Calculations on S at a vacancy trap on the Al sublattice of trinickel aluminide (Ni₃Al) in Pm3̄m (S neighboring 12 Ni, incl. Al vacancy formation, μ_S from S₂(g), μ_Al from pure Al) with PBEsol on rescaled r²SCAN geometries (remark: not checked against measurements; run without spin, though r2SCAN would give the crystal moments) yield a solution energy without ZPE correction of 0.97 eV and a solution energy E_sol with r²SCAN ZPE of 0.98 eV. Calculations on wurtzite Zn₀.₆₇Mg₀.₃₃O:Ge with 4.17% cation-site substitution and 4.17% of cation sites vacant for charge compensation (σ = 0, single SQS configuration, Zn₂₈Mg₁₆Ge₂O₄₈) with r²SCAN+rVV10 (remark: not checked against measurements) yield an electromechanical coupling coefficient k_t² of 17.7 %. Calculations on the germanium-carbon pair (Ge_Si–Cᵢ) in silicon (Si) (net magnetization 1 μB (q = +1), 0 μB (q = 0)) with DD-r²SCAN yield a generalized coordinate change ΔQ, charge states +1/0 of 0.88 amu^½ Å and a maximum atomic displacement between charge states +1 and 0 of 0.07 Å. Calculations on an O atom (of a hydroxyl; neighbours Zn at 1.98 Å (which has 5 O), Zn at 2.05 Å (4 O), In at 2.33 Å (6 O); H at 1.002 Å; 1.0 Å from the defect) at interstitial H (charge +1; as a hydroxyl; nearest metals Zn at 2.2 Å, Zn at 2.4 Å, Zn at 2.5 Å, Ga at 2.5 Å and In at 2.7 Å) in amorphous InGaZnO_x (In/Ga/Zn molar ratio 1/1/2) (broadened by 1 eV, energy scale aligned to the experimental peak of ZnO) with r²SCAN with a full core hole (remark: not checked against measurements; a learned potential made the glass) yield an O K-edge XANES peak height (absolute cross section, peak 1 of 2) of 1.06 Mb and an O K-edge XAS peak cross-section (peak 2 of 2) of 1.31 Mb. With r²SCAN+rVV10, we obtain for a (001) superlattice of perovskite SrTiO3 and SrZrO3 (3 and 1 cation planes in turn, stress-free, space group Pc) (remark: not checked against measurements; its symmetry isn't settled) a largest oxygen shift from the ideal position of 0.57 Å. Calculations on a parallel bilayer of H-WTe2 on PtS2 in AbC AbA stacking (sites lettered from the bottom, anions in capitals, strained to a common lattice) with DFT (LDA) (remark: not checked against measurements) yield a vdW gap d_vdW (atomic plane to atomic plane) of 2.943 Å, an electrostatic potential of the top vacuum region relative to the bottom one of 476.6 mV, a rigid-layer shear (C) mode frequency of 19.1 cm^-1 and a rigid-layer LBM frequency of 22.7 cm^-1. Calculations on the recoil ejection of H from the surface of Si₀.₅Ge₀.₅(100)(2×1) with one H at each end of every dimer, after taking up 2.4 × 10¹⁴ HF/cm² (H knocked outward at 0° to the surface normal, starting 1.66 Å below the highest atom, 1 H-Ge bond to the substrate, 1.22 nm² supercell at 0 K) with DFT-r2SCAN yield a pre-recoil H–Ge bond distance between the kicked species and the surface of 1.54 Å and a Bader charge on the kicked H atom before the kick of -0.26 e. Calculations on a single-layer NbOI₂ sheet with the NbOI₂-type lattice (subjected to -1% biaxial strain, after structural optimization of a polar input geometry) with DFT-PBEsol (remark: the same calculation in r2SCAN+rVV10 missed its lab check; it has no polar well) yield a metal polar displacement along the M–O chain axis of 0.000 Å. With rev-vdW-DF2, we obtain for the band of the Si-O stretch of OH bonded to Si (mixed with the wag of SiH2 bonded to N and O; the lower in wavenumber of 2 such; 2 modes per cell) at the reacting site after the step O-SiMe3* + SiH2(NEt2)2 → O-SiH2(NEt2)* + SiMe3(NEt2) (earlier: SiMe3(NMe2) binds at O-H and loses NMe2 as HNMe2) on α-cristobalite SiO2(101) with 4.9 single silanols per nm² (1.6 nm² cell) (remark: such values missed their lab check in r2SCAN+rVV10; the product may have lower forms) a mean harmonic wavenumber weighted by IR intensity of 883 cm^-1. Calculations on a •N≡Ga3 dangling bond with an added F, near the interface of Al₂SiO₅ on GaN(0001) (in the GaN, 1.2 Å away from interface 2 with Al₂SiO₅, nitrogen face (0001̄)) with DFT-HSE06 (remark: one site in one model; the passivant doesn't stay bonded at the defect; the defect moves or rebonds away from this site; its depth differs with its charge; this method missed its lab check) yield an isotropic HFCC (14N) of the atom with the largest spin population, charge state -1 of 36.5 MHz. With HSE06 at r²SCAN's lattice, we obtain for the nitrogen-silicon pair (N_O–Si_Ga) in monoclinic gallia (charge 0, at a 4-fold site of O and a 4-fold site of Ga, Cs symmetry, local vibrational mode: the highest of 4, shared by the defect's N and Si) (remark: its lab check passed, but had no case like this) a wave number within the harmonic approximation of 933 cm^-1. With rev-vdW-DF2, we obtain for N₂H₄* decomposition to 2 NH₂* on the acetylacetonate-covered Ru(101̄5) surface (1.8 ligands/nm²) (1.69 nm² cell, acac: acetylacetonate) (remark: this method missed its lab check on clean surfaces' barriers) a transition-state energy relative to the adsorbed reactant of 0.42 eV and a reverse activation barrier from the separately adsorbed products of 2.54 eV. Calculations on the gas-phase formation of Ni(SiCl₃)Cl and SiCl₄ from NiCl₂ and Si₂Cl₆ by silylation with PBE0-D3(BJ)//ωB97X-D3(BJ) (remark: not checked against measurements; spin-contaminated) yield an enthalpy barrier at 298 K with respect to the free reactants on the singlet potential energy surface of 82.9 kJ mol⁻¹. With r²SCAN+rVV10, we obtain for the reaction Si-O + HBr → Si-Br + H-O of one molecule with one Si-O bond in non-crystalline silicon oxycarbide containing 9 atom % C but no H (simulation cell Si₄₂C₁₀O₆₄) (at the bond with the most stable TS found) (remark: barely checked against measurements; the glass is a bond-switching model; probably about 0.2 eV too low, to judge by coupled cluster on molecules) an Ea (from the molecule's lowest state next to the bond) of 0.52 eV. With HSE06 on r²SCAN geometries, we obtain for an extra strontium atom in phosphosilicate glass with a 1:8 P-to-Si ratio (total cell charge 0, mean over cells of the lowest-energy site) (remark: not checked against measurements; the glass is a bond-switching model) a solution energy (atomic Sr reference) of -3.58 eV. With DFT-HSE06, we obtain for a regular Si-Si bond with added N near the interface of SiO2 on Si(001) (model 2) (1.9 Å into the Si from interface 1) (remark: one site in one model; its rebonding leaves an atom further out short of a bond) a total spin magnetization in charge state -1 of 0.00 μ_B, a closest-neighbor bond length of the N atom, to Si, charge state -1 of 1.714 Å and an intrinsic atomic orbital (IAO) partial charge of N in charge state -1 of -1.08 e. With DLPNO-CCSD(T)/CBS//B3LYP-D4 plus ωB97M-V/SMD solvation, we obtain for the aqueous reaction of HF with HfF₃-NH₂ (a model cluster for the oxidised surface of hafnium nitride) that breaks the Hf–N bond (3 additional explicit waters, etchant concentration 1 mol/L, via initial coordination of the entering group to the metal) (remark: this method missed its lab check; the change with temperature is unreliable; the metal has fewer neighbors than in many solids, so may react far more easily than its film; the metal may hold too few waters; ωB97M-V's barriers on metals are below measured ones) a decadic logarithm of the Eyring–Polanyi rate per bond in s⁻¹ at 80 °C with etchant at 1 mol dm⁻³ of 5.9. With harmonic transition-state theory on r²SCAN+rVV10//rev-vdW-DF2, we obtain for the reaction MoO2(acac)2* → MoO2(CH3C(O)CC(CH3)O)(acac)* + H* on Mo(110) precovered with 1.1 acac per nm² (1.75 nm² cell, acac: acetylacetonate) (remark: the same calculation in rev-vdW-DF2 missed its lab check on clean surfaces' barriers; the program warned about an electronic state; the barrier may be far too high, as the path may not begin at the reactant's lowest pose; the search may have missed a lower arrangement of the layer; may be too fast, as any rise to the separated fragments isn't counted) a log10 of the forward rate constant in s⁻¹ at 200 °C of 3.9, a log10 of the forward rate constant in s⁻¹ at 300 °C of 5.5 and a log10 of the forward rate constant in s⁻¹ at 400 °C of 6.7. With dielectric-dependent range-separated hybrid r²SCAN, we obtain for an adatom of Ni on free-standing puckered monolayer GeSe (remark: depends on the cell's size; an unsure charge correction; a charge is only barely stable; such values missed their lab check) an E(+2/+1) - E_VBM of 0.01 eV, an E_CBM - E(+2/+1) of 2.65 eV and a (+2/+1) charge transition level relative to the vacuum level of -5.51 eV. With RPBE//rev-vdW-DF2, we obtain for the reaction Si2H6* → SiH3SiH2* + H* on Ru/Si-terminated CsCl-type RuSi(110) precovered with 6.2 CO per nm² (0.97 nm² cell) (remark: the saddle has no imaginary mode on a rigid slab; any barrier to entering the layer is left out; the top lies below the separated reactants or products) a transition-state energy referenced to the vapour-phase reactant of 0.58 eV. With CCSD(T)//PBE0-D3(BJ), we obtain for the gas-phase reaction cyclo[C(CO)CHCHCHCH] → cyclo[CCHCHCHCH] + CO (remark: not checked against measurements) a heat of reaction, ΔH, at 298 K of 290.6 kJ mol⁻¹. With DFT-HSE06, we obtain for the phosphorus-vacancy pair (P_Si–Vac_Hf) in hafnium orthosilicate (HfSiO₄) in I4₁/amd (charge 0, spin 1/2, about C1 symmetry, nucleus: Hf with 8 O at 1.97 to 2.36 Å, 2.36 Å from the atom with the most spin) (remark: this charge is never the stable one; the isotropic part lacks core polarization) a ¹⁷⁷Hf HFC principal value Aii (lowest in magnitude) of -11.2 MHz, a ¹⁷⁷Hf HFC principal value Aii (second largest in magnitude) of -11.6 MHz and a largest-magnitude principal value of the ¹⁷⁷Hf hyperfine tensor of -12.9 MHz. With RPBE, we obtain for Ti on the Si site at the (103)[010] symmetric tilt grain boundary in C11b MoSi₂ (Γ = 1/0.99 atoms/nm²) (remark: not checked against measurements) a Rice-Wang strengthening energy per solute atom (positive = strengthening, negative = embrittling), solute in its most stable site on either fracture surface of 0.13 eV. Calculations on an N dangling bond (backed by two Si) near the interface of Si3N4 on the polar faces of GaN (2.4 Å into the amorphous Si3N4 from interface 2, the N face, (000-1), of GaN against Si3N4, total charge 0, reaction: N• + H2 → N-H + H) with HISS (remark: one path at one site in one model; not checked against measurements) yield a ΔE_rxn (separated reactants → separated products) of 0.23 eV. With DFT-HSE06, we obtain for an N vacancy near the interface of SiO2 on Si3N4 (model 2) (2.2 Å deep in amorphous Si₃N₄ measured from interface 2, site bonded to 3 Si atoms, Fermi level at its own VBM, N₂ molecules as reservoir) (remark: one site in one model; the defect moves or rebonds away from this site; not checked against measurements) a formation energy (q = -3) of 14.86 eV. Calculations on the gas-phase dissociative ionization e⁻ + CoCp(thf) → Co(thf)⁺ + Cp + 2 e⁻ (thf: tetrahydrofuran) with ωB97M-V//ωB97X-D3(BJ) (remark: not checked against measurements) yield a thermodynamic threshold energy at 0 K of 9.04 eV. Calculations on the reaction O-H* + Si2Cl6 → O-Si(SiCl3)Cl2* + HCl (first ligand exchange; SiCl3 = trichlorosilyl) on Ge(100)-(2×1), with one OH and one H on each dimer, and every OH on the same side of the row (1.28 nm² cell) with transition-state theory on r²SCAN+rVV10 (remark: this method missed its lab check on barriers; a barrierless path may exist; a lower path may exist) yield a log10 r (r in s⁻¹ per free site), from the gas phase at 1 Torr and 200 °C of 3.7, a log10 r (r in s⁻¹ per free site), from the gas phase at 1 Torr and 300 °C of 3.0, a log10 r (r in s⁻¹ per free site), from the gas phase at 1 Torr and 400 °C of 2.5, a log10(k/s⁻¹) from the adsorbed state at 100 °C of 8.4, a log10(k/s⁻¹) from the adsorbed state at 200 °C of 9.2 and a log10(k/s⁻¹) from the adsorbed state at 300 °C of 9.7. With r²SCAN+rVV10, we obtain for a loss peak (mostly the O-H stretch of hydrogen-bonded OH bonded to Ga and In) in the infrared difference spectrum (after less before, reacting groups only, field normal to the surface, 20 cm-1 line width) of the step O-GaMe2* + H2O → O-GaMe(OH)* + CH4 (earlier: GaMe3 binds at O-H and loses Me as CH4) on OH-terminated amorphous InGaZnO₄ (6.9 OH nm⁻²) (cell covering 1.2 square nanometres) (remark: not checked against measurements; one small patch, and a learned potential made the glass; the product may have lower forms) a loss of infrared intensity per cell, expressed as that of a single line of equal height of 6.2 km/mol. With G0W0@ωB97X-D3(BJ)//ωB97X-D3(BJ), we obtain for gaseous RuH(PF3) (name: hydrido(trifluorophosphine)ruthenium) (remark: not checked against measurements) an ionization energy of occupied level 7, counted from the highest, degenerate levels grouped of 11.5 eV, an ionization energy of occupied level 8, counted from the highest, degenerate levels grouped of 12.9 eV, an ionization energy of occupied level 9, counted from the highest, degenerate levels grouped of 15.1 eV, an ionization energy of occupied level 10, counted from the highest, degenerate levels grouped of 15.6 eV, an ionization energy of occupied level 11, counted from the highest, degenerate levels grouped of 16.7 eV and an ionization energy of occupied level 12, counted from the highest, degenerate levels grouped of 17.9 eV. Calculations on an In atom (bonded to 5 O at 2.12 to 2.20 Å) in amorphous InGaZnO_x (In/Ga/Zn molar ratio 2/1/1) (pristine structure from quench run 8) with HSE06 on r²SCAN geometries (remark: such values missed their lab check, which had only other elements; a learned potential made the glass) yield a ¹¹⁵In C_Q of -88 MHz. With DFT-r2SCAN, we obtain for the titanium-nitrogen pair (Ti_Hf–Nᵢ) in monoclinic hafnium dioxide (overall spin moment 0 μB when the defect charge is -1, 1 μB when it is -2, metastable arrangement when it is -2) (remark: one charge is never the lowest (negative U); the host also self-traps holes; such energies were too low in their lab check) a vertical photoluminescence energy for hole capture at charge -2 of 2.73 eV. With HSE06 on r²SCAN+rVV10 geometries, we obtain for cation-codoped polar orthorhombic ZrO₂ containing Al (6.25% of cation sites) and W (3.12% of cation sites) (stress-free cell, one SQS of composition Zr₂₉Al₂WO₆₄, uniform +P to -P reversal, polar ↔ spacer layers) a computed bandgap energy (at the transition state) of 4.11 eV.